DFT results

| Crystal | Symmetry | Case | Method | Remark | Result |
|---|---|---|---|---|---|
| Al$_2$TlRbO$_4$ | Pbca | temperature: 400 | r²SCAN | - | 4ph scattering rate Γ$_{4ph}$ normalised by the total rate for heat-carrying modes at 400 K (BTE with r2SCAN force constants) 14.9 %; phonon mean free path at which the normalized cumulative κ$_L$ reaches 0.5 (BTE with r2SCAN, T = 400 K) 1.1 nm |
| CuNiSi | P6$_3$/mmc | - | r2SCAN, for the best-conducting or the mean polarisation | above a zero of ε1 at 1.80 eV that is too damped to count | energy of the first plasmon for the polarisation of highest conductivity or averaged over polarisations 19.02 eV |
| In$_2$Sb$_2$B$_3$N$_3$Te$_6$ | P3 | - | HSE06 | - | calculated E$_g$ (direct) 1.15 eV |
| Ag3PO4 | P-43n | - | r²SCAN | without LO-TO splitting | highest phonon wavenumber at q = 0 (without LO–TO splitting) 979 cm⁻¹ |
| Ga$_2$ZnMgBaN$_4$ | P2/m | - | LDA | - | elastic shear modulus 80 GPa; Young's modulus 202 GPa |
| Th$_3$YC$_2$As$_2$ | R3m | - | the Boltzmann equation for a metal (r2SCAN, scaled by Ziman's formula, with PBEsol's spin-orbit correction) | - | phonon contribution to the resistivity at 77 K from Ziman's formula with the r2SCAN functional and any spin-orbit coupling (SOC) correction 15.34 μΩ·cm |
| BeScAsS | P3m1 | - | r2SCAN+rVV10 | - | incompressibility 89 GPa |
| Na2PbNiO4 | C2/c | - | r2SCAN+U | - | incompressibility 104 GPa |